ZnO(0001) (wurtzite, hydroxylated, 5.6 bridging OH/nm²), Zn atom (in CH3Zn; bonded to C, and to 2 O of the surface) of the adsorbed product of the step O-H* + ZnMe2 → O-ZnMe* + CH4, θ = 0.92 nm⁻² by HSE06 ΔSCF on r2SCAN+rVV10 geometries (remark: its lab check passed, but had no case like this; the slab has an unscreened polarization field; the slab's own field lowers the top's lines by roughly 0.2 eV against the substrate's; its calibration, in a metal, may not carry over; the product may have lower forms) => Zn 2p3/2 core-level binding energy (CLBE, from the surface's pre-adsorption vacuum level, aligned to one measured peak) 1024.92 eV